{"formula": "amorphous Ga-Zn oxide (Ga:Zn = 1:5)", "case": "Zn atom (bonded to 4 O; to 5 O without the defect; 3.22 Å from the defect) at an O vacancy holding two H (charge 0; as two H on metals; the missing O was bonded to 4 Zn; nearest metals Zn at 1.6 Å, Zn at 2.1 Å, Zn at 2.1 Å, Zn at 2.7 Å and Zn at 3.5 Å)", "xc": "r2SCAN", "remark": "not checked against measurements; a learned potential made the glass; includes a lasting rearrangement of the glass; with the core hole its sign may differ", "initial-state Zn 1s binding-energy shift (relative to its element's mean in the defect-free film) [eV]": 0.15, "initial-state Zn 1s binding-energy shift (relative to the same atom without the defect) [eV]": -0.03}